{"formula": "monoclinic In1 S2 Se2 Ta2", "sg": "Cm", "case": "neutral missing selenium atom, 35 atoms per supercell", "xc": "r2SCAN", "density of states within about 0.4 eV of the Fermi level [states/eV per atom]": 0.408}
{"formula": "monoclinic Ca2 In7 Rh2 Sn1", "sg": "Cm", "case": "widely separated impurity pair", "xc": "r²SCAN+rVV10", "density of states within about 0.4 eV of the Fermi level [states/eV per atom]": 0.237}
{"formula": "tetragonal Ta4 W5", "sg": "I4/mmm", "xc": "WC", "density of states within about 0.4 eV of the Fermi level [states/eV per atom]": 0.639}
{"formula": "Ba3AlO5", "sg": "I4/mcm", "case": "Pb substituting for Al, 1 in 8", "xc": "HSE06", "density of states within about 0.4 eV of the Fermi level [states/eV per atom]": 0.547}